Simulation summary

Ti2B3 in C2/c, C substituting for B (site 3 of 3), 1 in 30 by r2SCAN meta-GGA → density of states within about 0.4 eV of the Fermi energy 0.289 states/eV per atom
Zr3GeO8 in I-42m, tetragonal, Ca_Zr (8-fold site), on 1 of 6 sublattice sites by MS1 → total spin moment per cell 1.999 Bohr magnetons, highest spin moment of any atom 0.239 Bohr magnetons
LiMnF4 in P21/c, (001) surface, 13.1 Å film by r2SCAN meta-GGA → calculated E_gap 1.61 eV
IrCu2 in P-3m1 by r2SCAN meta-GGA → a-axis lattice constant 2.643 angstrom, c lattice constant 6.299 angstrom
Sn3Ge3Si4 in Cm, monoclinic, Va_Ge[0] (next to 1 Ge, 1 Si and 2 Sn), cell size N_atoms = 30 by HSE06 hybrid DFT → calculated energy gap between occupied and unoccupied states 0.000 eV
Mn2Fe2PtNi in Amm2, orthorhombic by HSE06 hybrid DFT → net magnetization 2.45 Bohr magnetons per atom
RuPt2CuAl8 in P422, tetragonal, Ru_Pt[0] (next to 8 Al and 2 Cu), cell size N_atoms = 24 by r2SCAN meta-GGA → density of states within about 0.4 eV of the Fermi energy 0.386 states/eV per atom
TiMnSb in Pnma, orthorhombic by r2SCAN meta-GGA (remark: doubtful) → heat of formation -0.40 eV/atom